HSE run on Ru2YGe2 (I4/mmm), lattice fixed to that of CaRu2Ge2 finished: density of states within about 0.2 eV of the Fermi level = 0.343 states/eV per atom
HSE run on FeO2 (P42/mnm) (remark: not the ground state; doubtful) finished: density of states within about 0.4 eV of the Fermi level = 0.139 states/eV per atom
GGA-PBEsol run on W2MoN6 (C222), at a pressure of 1 GPa finished: volume = 20.5 Å³ per atom
rev-vdW-DF2 run on Sn2InPd9 (P-3m1) (remark: doubtful: it includes the strain energy of another functional's geometry) finished: energy of formation = -0.36 eV per atom
rVV10 run on PtZrS3Te (P3m1), (0001)-plane biaxial strain: +1% finished: lowest optical phonon at the zone centre (negative if imaginary) = 28.65 cm⁻¹
PET-OMat-S (machine-learned potential) run on Na2Cs2STe (P4mm) (remark: without LO-TO splitting) finished: top optical phonon = 185 cm⁻¹
r²SCAN run on NaO2Cl (Cmcm) (remark: doubtful: two programs disagree under PBEsol) finished: lowest optical phonon at the zone centre (negative if imaginary) = -77.74 cm⁻¹
GGA-PBEsol run on Ir2YMg2 (I4/mmm) finished: density of states within about 0.2 eV of the Fermi level = 0.364 states/eV per atom, shear modulus (Hill average) = 17.98 GPa, Young's modulus (Hill average) = 51.03 GPa, elastic constant C11 = 138.1 GPa, elastic constant C12 = 69.42 GPa, elastic constant C13 = 89.82 GPa
r²SCAN run on SnPbSeS (Pmm2) finished: longest distance from Sn to its first shell of neighbours = 3.335 Å
PET-OMat-S (machine-learned potential) run on Si6Ge5C (P31m) finished: volume = 19.4 Å³ per atom
rev-vdW-DF2 run on BiSeCl (R3m) finished: lowest optical phonon at the zone centre (negative if imaginary) = 98.09 cm⁻¹, mean lattice thermal conductivity at 300 K = 3.198 W/(m K), lattice thermal conductivity across the c axis at 300 K = 4.312 W/(m K), lattice thermal conductivity along the c axis at 300 K = 0.970 W/(m K), mean lattice thermal conductivity at 300 K with a single isotope of each element = 3.223 W/(m K)
GGA-PBEsol run on GaAlSb2 (R3m), (4,4) superlattice finished: volume = 28.9 Å³ per atom